Computed values

Co2NiGa3 (space group P-3m1, No. 164), (10-10) surface plane, film 3.5 angstroms in thickness by r2SCAN meta-GGA -> density of states N(E) averaged over approximately EF ± 0.2 eV 0.540 states/eV per atom, spin polarisation near the Fermi level 8.78 %, largest on-site spin moment 1.873 Bohr magnetons
HfTi2Ge2 (space group P4/mbm), neutral C interstitial, 30-atom cell, from the pure elements by r2SCAN+SOC -> ΔEf 0.03 eV